Within transition-state theory on r2SCAN-D4//ωB97M-V, the gas-phase reaction Pb(OMe)2 → PbH(OMe) + HCHO (remark: not checked against measurements; the saddle lies below the separated products) is found to have a base-10 logarithm of the high-pressure limiting rate constant (in s⁻¹) at 200 °C of -0.5, a base-10 logarithm of the high-pressure limiting rate constant (in s⁻¹) at 300 °C of 1.9 and a base-10 logarithm of the high-pressure limiting rate constant (in s⁻¹) at 400 °C of 3.6.
An O atom (bonded to 2 In and 2 Zn; to 3 In and 1 Zn without the defect; 2.39 Å from the defect) at an O vacancy (charge 0; the missing O was bonded to 1 In and 3 Zn; nearest metals Zn at 1.5 Å, Zn at 1.7 Å, Zn at 1.7 Å, Zn at 2.7 Å and In at 3.0 Å) in amorphous ternary oxide containing indium and zinc in a mole ratio of 1 to 1 was studied in LAK on r2SCAN geometries (remark: such values missed their lab check; a learned potential made the glass; it may ionize in a larger cell; includes a lasting rearrangement of the glass), where its nuclear quadrupole coupling constant C_Q of ¹⁷O equals -2.21 MHz.
Rh_C in 4H-CSi in P6_3mc, hexagonal (4H polytype, quasicubic carbon site, +1 charge state, without phonon-electron scattering, orientational average) was studied in HSE06 (partly with r2SCAN force constants) + T-matrix and Boltzmann transport (remark: the same calculation in r2SCAN missed its lab check on dopants that give free carriers; the defect's scattering is probably a little low; from a small supercell, whose images affect the defect strongly), where its phonon thermal conductivity at 300 K and a defect density of 1 × 10¹⁷ cm⁻³ equals 465 W m-1 K-1, its 300 K lattice thermal conductivity at a defect density of 1E18 cm-3 equals 430 W m-1 K-1, its lattice heat conductivity for 1 × 10¹⁹ defects per cubic centimeter at 300 K equals 317 W m-1 K-1 and its κ_L at 300 K with 1 × 10²⁰ defects/cm³ equals 144 W m-1 K-1.
Within transition-state theory on rev-vdW-DF2//r2SCAN+rVV10, the reaction N-H* + Ti(OiPr)4 → N-Ti(OiPr)3* + iPrOH (first ligand exchange) on β-phase Si3N4(0001) with surface group densities of 6.0 nm⁻² (NH2) and 6.0 nm⁻² (NH) (lateral cell area of 1.50 nm²) (remark: r2SCAN+rVV10 missed its lab check on barriers; the products lie above the transition state) is found to have a log10 k (s⁻¹) for barrier crossing from the adsorbed state, 100 °C of 4.1, a log10 k (s⁻¹) for barrier crossing from the adsorbed state, 200 °C of 5.9, a log10 k (s⁻¹) for barrier crossing from the adsorbed state, 300 °C of 7.1 and a log10 k (s⁻¹) for barrier crossing from the adsorbed state, 400 °C of 7.9.